Calculated properties

Task: estimate the DD-PBE0 on HSE06 geometries result for C on O's site next to Zr on Hf's site in monoclinic HfO2 in P21/c (charge +1, spin 1/2, on the O site with 3 Hf at a mean 2.08 Å, about C1 symmetry).
Answer: net spin magnetization summed over all C sites 0.71 electrons, net spin magnetization summed over all Hf sites 0.04 electrons, net spin magnetization summed over all O sites 0.22 electrons and net spin magnetization summed over all Zr sites 0.03 electrons

Q: What does hybrid DFT (HSE06) give for an Ag$_{\mathrm{Si}}$ center in α-quartz SiO$_2$ in P3$_2$21 (chemical potentials referenced to the elemental phases) (remark: not checked against measurements)?
A: The charge-state +3 formation energy (E$_F$ at the VB maximum) is 10.21 eV.

Task: estimate the r2SCAN with HSE06 band edges result for a Sr$_{\mathrm{Al}}$ center in zinc-blende AlP (remark: this method missed its lab check).
Answer: upper limit of the stable charge-state range 1 e and lowest value of q among the stable charge states -1 e

Q: What does PW6B95-D3(BJ)//ωB97X-D3(BJ) give for the initial complex of Ta(CH$_3$)$_3$Cl$_2$ with GeH$_4$ on the gas-phase ligand-exchange pathway to TaH(CH$_3$)$_3$Cl + GeH$_3$Cl (spin singlet) (remark: not checked against measurements)?
A: The ΔH_298 with respect to the isolated reactants is -9.0 kJ mol⁻¹.

Task: estimate the DD-PBE0 on HSE06 geometries result for a Re$_{\mathrm{Ga}}$ center in wurtzite GaN (charge +2, spin 1, about C3v symmetry, nucleus: N with 1 Re at 1.94 Å and 3 Ga at 2.03 Å, 1.94 Å from the atom with the most spin).
Answer: isotropic hyperfine parameter A$_{iso}$ of ¹⁴N -1.19 MHz, ¹⁴N anisotropic hyperfine constant b (A∥ = a + 2b) -1.68 MHz, ¹⁴N quadrupole coupling constant e²qQ/h 0.57 MHz and spin density integrated over the atom's Voronoi cell 0.112 electrons

Q: What does rev-vdW-DF2 give for the band of the Cu-O stretch of O bonded to three Cu and Hf (mixed with the antisymmetric Hf-O stretch of O bonded to three Cu and Hf; the lower in wavenumber of 2 such; one mode per cell) at the reacting site after the step HfCl4 → HfCl3* + Cl* on bare Cu$_2$O(111) surface with no adsorbates (1.2 nm² per periodic cell) (remark: such values missed their lab check in r2SCAN+rVV10; another termination may be more stable; the product may have lower forms)?
A: The harmonic frequency is 639 cm-1.

Task: estimate the DFT (LDA) result for Ce-substituted Pbca ZrO$_2$ (antipolar orthorhombic), Ce/(all cations) = 6.25% (in-plane cell vectors of the polar phase's (111) plane scaled by +1% biaxial strain, own orientation of lowest energy, one special quasi-random Zr$_{30}$Ce$_2$O$_{64}$ cell) (remark: not checked against measurements).
Answer: shortest lattice parameter of the pseudocubic cell 5.050 Å, b$_{pc}$ (a$_{pc}$ ≤ b$_{pc}$ ≤ c$_{pc}$) 5.073 Å and largest of the three pseudocubic cell lengths 5.244 Å

Q: What does r2SCAN on HSE06 geometries give for a Sc$_{\mathrm{Mg}}$ center in B1 MgO (charge 0, spin 1/2, about D4h symmetry, nucleus: Mg with 6 O at 2.10 to 2.11 Å, 2.98 Å from the atom with the most spin, mean of 4 alike) (remark: a mean over unlike nuclei or directions; another electronic state than HSE06's; not a gapped ground state in this method; the isotropic part lacks core polarization)?
A: The ²⁵Mg isotropic hyperfine coupling constant is -1.92 MHz and the ²⁵Mg axial hyperfine parameter b (A∥ = a + 2b) is -0.12 MHz.

Q: What does r2SCAN+rVV10 give for MoSe$_2$, 5 layers, AbA CaC AbA BcB CaC stacking (stacking sequence read from the bottom up, capital letters denote anions) (remark: not checked against measurements)?
A: The per-interface interlayer cohesive energy is 21.73 meV/Å².

Task: estimate the DFT (r2SCAN) result for Li$_{\mathrm{Al}}$-B$_{\mathrm{Al}}$ in wurtzite AlN (defect charge of -2) (remark: such values missed their lab check).
Answer: initial-state shift in N 1s core-electron binding energy (ΔCEBE) from its perfect-crystal value, for a single atom 3.4 Å from the defect center -1.99 eV

Q: What does G0W0@r2SCAN + r2SCAN relaxation energies give for a Gd$_{\mathrm{Be}}$ center in alpha-BeO (remark: the host's gap may be too narrow; the carriers may be the host's own; not converged with the cell's size; not checked against measurements; 4f levels left out)?
A: The (1+/0) charge transition level above the VBM is 8.53 eV.

Task: estimate the hybrid DFT (HSE06) result for a vacant N site with Cl introduced at the defect near the boundary between Si$_3$N$_4$ and (001)-oriented Si (0.1 Å from interface 1 on the Si side) (remark: one site in one model; this method missed its lab check).
Answer: Fermi contact coupling of 29Si at the atom carrying the most spin, charge state -1 -298.2 MHz

Q: What does DFT (r2SCAN) give for an O vacancy with added 2 F near the interface of SiO2 on relaxed Si0.5Ge0.5(001) (0.0 Å from interface 1 on the amorphous SiO$_2$ side) (remark: one site in one model; shallow levels aren't counted)?
A: The stable charge state for E$_F$ from E$_V$ to E$_C$ in Si$_{0.5}$Ge$_{0.5}$ is 0.00 e.

Q: What does binary-encounter-Bethe (BEB) theory on Hartree-Fock orbitals with an ωB97M-V threshold give for gaseous P(NH2)2 (name: diamidophosphorus) (remark: this method missed its lab check)?
A: The maximum total electron-impact ionization cross section is 8.83 Å².

Q: What does r2SCAN+rVV10 give for the reaction Zr* + 4 F* + 4 Ga(NMe2)3(g) → Zr(NMe2)4(g) + 4 GaF(NMe2)2(g) at the added Zr atom (originally bonded to 6 F) on β-ZrF$_4$(100) carrying one extra ZrF$_4$ formula unit (1.54 nm² slab cell) (remark: this method missed its lab check on which materials etch)?
A: The overall reaction energy per removed atom is 4.01 eV.

Q: What does PBEsol ΔSCF on HSE06 geometries give for a Si atom (bonded to 3 Si at 2.35 to 2.42 Å; 0.0 Å from the defect's centre; 0.4 Å into the Si from the Si/SiO2 interface at the channel's lower face) at a Si dangling bond (backed by three Si) (charge -1; 0.4 Å into the Si from the Si/SiO2 interface at the channel's lower face) in a stack of ZrO$_2$-on-SiO$_2$ dielectric stack on the (001) surface of silicon (remark: atoms' shifts narrowly missed their lab check; one small model of the interface; the frozen core made Si's shifts 12% too large in test molecules)?
A: The Si 2p binding energy shift with respect to the same atom without the defect is -1.17 eV, the initial-state component of the Si 2p CLS vs. the same atom in the defect-free cell is -0.90 eV and the final-state contribution to the Si 2p core-level shift relative to the same atom without the defect is -0.27 eV.